At the LDA level, antifluorite OsK<sub>2</sub>Br<sub>6</sub> (remark: doubtful: the result may have an error that comes from the set-up or the analysis) shows a D(E) averaged from about 0.4 eV below to about 0.4 eV above E<sub>F</sub> of 0.518 states/eV per atom.
At the PBE level, Cd<sub>Al</sub> (site 2 of 4) in Al<sub>4</sub>TaTi in No. 38 (1 out of 24) shows a D(E) averaged from about 0.4 eV below to about 0.4 eV above E<sub>F</sub> of 0.422 states/eV per atom.
According to r2SCAN+SOC, Ti substituting for Ta in TaNb2C3 in P2/m (1 in 4) has a D(E) averaged from about 0.4 eV below to about 0.4 eV above E<sub>F</sub> of 0.335 states/eV per atom.
According to PBEsol, Ta3NbC3 in R3m has a D(E) averaged from about 0.4 eV below to about 0.4 eV above E<sub>F</sub> of 0.328 states/eV per atom.
At the PBEsol level, PtGe2 in Pnnm (under +1% of biaxial strain in the (100) plane) shows a D(E) averaged from about 0.4 eV below to about 0.4 eV above E<sub>F</sub> of 0.400 states/eV per atom.
According to LDA, the neutral H(i) defect in MgCuO2 in I4_1/amd (32-site supercell) has a D(E) averaged from about 0.4 eV below to about 0.4 eV above E<sub>F</sub> of 0.323 states/eV per atom.
According to LDA, Mo<sub>2</sub>W<sub>3</sub>Ge<sub>4</sub>Si<sub>6</sub> in No. 107 has a D(E) averaged from about 0.4 eV below to about 0.4 eV above E<sub>F</sub> of 0.207 states/eV per atom.
According to PBE+D3(BJ), neutral V<sub>O</sub> (next to 3 Ir) in PtIrO<sub>4</sub> in No. 164 (24-atom simulation cell) has a D(E) averaged from about 0.4 eV below to about 0.4 eV above E<sub>F</sub> of 0.347 states/eV per atom.
At the LDA level, Au<sub>Mg</sub> (14-fold site) in CdMg<sub>3</sub>Li<sub>4</sub> in No. 166 (dopant: Au, 8.33%) shows a D(E) averaged from about 0.4 eV below to about 0.4 eV above E<sub>F</sub> of 0.358 states/eV per atom.
At the PBE level, neutral V<sub>Ta</sub> in Co<sub>4</sub>NbTa in No. 216 (24-atom simulation cell) shows a D(E) averaged from about 0.4 eV below to about 0.4 eV above E<sub>F</sub> of 1.466 states/eV per atom, a DOS spin polarization near E<sub>F</sub> of -10.97 % and a maximum site-projected spin moment of 0.469 μ_B.
At the vdW-DF-C09 level, neutral Mo<sub>W</sub> in MoW<sub>2</sub> in No. 164 (27-atom simulation cell) shows a D(E) averaged from about 0.4 eV below to about 0.4 eV above E<sub>F</sub> of 0.530 states/eV per atom.
According to PBE, neutral V<sub>In</sub> in InCu<sub>2</sub>Ag<sub>3</sub> in No. 187 (24-atom simulation cell) has a D(E) averaged from about 0.4 eV below to about 0.4 eV above E<sub>F</sub> of 0.302 states/eV per atom.
According to PBEsol, CaIn in I4/mmm has a D(E) averaged from about 0.4 eV below to about 0.4 eV above E<sub>F</sub> of 0.460 states/eV per atom.
According to PBE, MAX-phase AlTi<sub>2</sub>N has a D(E) averaged from about 0.4 eV below to about 0.4 eV above E<sub>F</sub> of 0.443 states/eV per atom.
At the PBE level, CdMg<sub>2</sub>PI<sub>2</sub>Cl in No. 123 (remark: doubtful) shows a D(E) averaged from about 0.4 eV below to about 0.4 eV above E<sub>F</sub> of 0.088 states/eV per atom.
According to PBE, N<sub>C</sub> (next to 3 Si and 1 Ta) in TaSiC<sub>2</sub> in No. 156 (+4.5% biaxial strain in the (0001) plane (indexed on the ordered cell), 12.5% N doping) has a D(E) averaged from about 0.4 eV below to about 0.4 eV above E<sub>F</sub> of 0.305 states/eV per atom.
According to LDA, Cl<sub>S</sub> in VMoS<sub>2</sub>Se<sub>2</sub> in No. 187 (dopant: Cl, 12.5%) (remark: doubtful) has a D(E) averaged from about 0.4 eV below to about 0.4 eV above E<sub>F</sub> of 0.390 states/eV per atom.
At the PBE level, TiAl in C2/m shows a D(E) averaged from about 0.4 eV below to about 0.4 eV above E<sub>F</sub> of 0.674 states/eV per atom.
According to optB88-vdW, Bi<sub>Se</sub> (site 1 of 3) in WNbSSe<sub>3</sub> in No. 156 (1 out of 12) has a D(E) averaged from about 0.4 eV below to about 0.4 eV above E<sub>F</sub> of 0.321 states/eV per atom.
At the PBEsol level, TiW6 in Fmmm shows a D(E) averaged from about 0.4 eV below to about 0.4 eV above E<sub>F</sub> of 0.604 states/eV per atom.
At the r2SCAN level, ZrN in No. 194 shows a D(E) averaged from about 0.4 eV below to about 0.4 eV above E<sub>F</sub> of 0.256 states/eV per atom.
According to LDA, TiTa2NbC4 in P2/m has a D(E) averaged from about 0.4 eV below to about 0.4 eV above E<sub>F</sub> of 0.323 states/eV per atom.
According to r2SCAN, a neutral N interstitial in phi-AgIn2 in I4/mcm (24-atom cell) has a D(E) averaged from about 0.4 eV below to about 0.4 eV above E<sub>F</sub> of 0.373 states/eV per atom.
At the optB88-vdW level, Cd substituting for In in InH2F in P4/mmm (1 in 8) shows a D(E) averaged from about 0.4 eV below to about 0.4 eV above E<sub>F</sub> of 0.068 states/eV per atom.
According to r2SCAN, TiZrNO in No. 160 has a D(E) averaged from about 0.4 eV below to about 0.4 eV above E<sub>F</sub> of 0.397 states/eV per atom.
At the r2SCAN level, Nb substituting for Hf (site 1 of 2) in D024 HfPt3 in P63/mmc (1 in 8) shows a D(E) averaged from about 0.4 eV below to about 0.4 eV above E<sub>F</sub> of 0.247 states/eV per atom.
According to PBEsol, Ni<sub>Co</sub> in CuCoSi<sub>2</sub> in No. 26 (1 out of 8) has a D(E) averaged from about 0.4 eV below to about 0.4 eV above E<sub>F</sub> of 0.316 states/eV per atom.
At the WC level, YGd in No. 187 shows a D(E) averaged from about 0.4 eV below to about 0.4 eV above E<sub>F</sub> of 1.916 states/eV per atom, a DOS spin polarization near E<sub>F</sub> of -19.97 % and a maximum site-projected spin moment of 7.171 μ_B.
At the LDA level, Zr<sub>5</sub>Ge<sub>3</sub> in No. 193 shows a D(E) averaged from about 0.4 eV below to about 0.4 eV above E<sub>F</sub> of 0.511 states/eV per atom.
At the r2SCAN level, In<sub>3</sub>NPAs in No. 156 shows a D(E) averaged from about 0.4 eV below to about 0.4 eV above E<sub>F</sub> of 0.088 states/eV per atom.
According to LDA, Hf2ZrSTe3Se2 in Cm has a D(E) averaged from about 0.4 eV below to about 0.4 eV above E<sub>F</sub> of 0.229 states/eV per atom.
At the r2SCAN level, Be<sub>B</sub> in Al<sub>2</sub>InBSb<sub>4</sub> in No. 160 (1 out of 4) shows a D(E) averaged from about 0.4 eV below to about 0.4 eV above E<sub>F</sub> of 0.097 states/eV per atom.